With GGA-PBEsol, we obtain for WAl<sub>2</sub>NbCo<sub>8</sub> intermetallic [P3m1] an electronic density of states near the Fermi level (within about 0.4 eV) of 1.205 states/eV per atom, a spin polarization near the Fermi level of -10.53 % and a maximum local spin moment of 0.473 μB. Calculations on copper aluminum molybdenum selenide (CuAlMo<sub>2</sub>Se<sub>8</sub>) [P2] with rSCAN yield an electronic density of states near the Fermi level (within about 0.4 eV) of 0.573 states/eV per atom.